compound & system & functional & remark & closest Rh(ads)–B(surf) contact [Å] & shortest Rh(adsorbate)–Rh(surface) bond length [Å] \\
\hline
one rhodium atom adsorbed on the (111) surface of rhodium already carrying 23.8 boron atoms per square nanometer & 1.01 nm² surface supercell & rev-vdW-DF2 & the surface itself rearranges; the layer rearranges into a lower form than its reference; an adsorbed state may be short-lived; the layer has a lower arrangement that the search missed & 1.94 & 3.00 \\